Computed values

Within r2SCAN+rVV10 with HSE06 band edges, the hexagonal MoTe$_{2}$(0001)/cubic PbSe(100) interface (remark: this method missed its lab check) is found to have a CBO (film relative to the substrate) of 0.39 eV.
Within r2SCAN+rVV10 with HSE06 band edges, the tetragonal Ba$_{2}$ZnN$_{2}$(001)/cubic PbS(100) interface (remark: this method missed its lab check) is found to have a CBO (film relative to the substrate) of 0.21 eV.